Calculated properties

At the HSE06 + one-dimensional multiphonon theory level, interstitial O in HfO2 (Pca21) (net spin 1 μB at charge -1 and 0 μB at charge -2) (remark: one charge is never the lowest (negative U); from an extrapolated curve; near or past the s-wave limit, so it only shows fast capture; depends on where the coupling is taken; such values missed their lab check badly, and real capture can be far faster) shows a direct multiphonon capture cross-section at 300 K (hole capture at charge -2) of 1.1e-13 cm², a direct multiphonon capture cross-section at 150 K (hole capture at charge -2) of 1.8e-13 cm², a direct multiphonon capture cross-section at 450 K (hole capture at charge -2) of 8.7e-14 cm², a direct multiphonon capture coefficient at 300 K (hole capture at charge -2) of 6.9e-07 cm³/s and an activation energy of the capture cross-section near 300 K (hole capture at charge -2) of -0.02 eV.

According to HISS, a Ge–vacancy defect pair (GeAl–VO) in α-alumina (R-3c, rhombohedral) (net spin 1 μB at charge -2 and 0 μB at charge -3) (remark: the same atoms are lower as another defect; a lower electronic state was found; such values missed their lab check) has a relaxation energy (charge -2, from the geometry of charge -3) of 1.38 eV, a Huang Rhys factor (charge -2, from the geometry of charge -3) of 30, an effective phonon energy (charge -2, along the -2/-3 configuration coordinate) of 37 meV, a relaxation energy (charge -3, from the geometry of charge -2) of 1.47 eV, a Huang Rhys factor (charge -3, from the geometry of charge -2) of 33 and an effective phonon energy (charge -3, along the -2/-3 configuration coordinate) of 37 meV.

At the rev-vdW-DF2//r²SCAN+rVV10 level, the reaction O-H* + O-GeI3* → (O)2GeI2* + HI (later ligand exchange; following O-H* + GeI4 → O-GeI3* + HI; the grafted Ge is bonded to one O of the surface) on amorphous SiO2 with 4.1 OH/nm² (1.45 nm² cell) (remark: not checked against measurements; one patch of a glass that a learned potential made) shows a reaction energy (to the separated products) of 1.07 eV, a reaction energy (to the adsorbed products, before desorption) of 0.78 eV and a desorption energy of the gaseous product of 0.29 eV.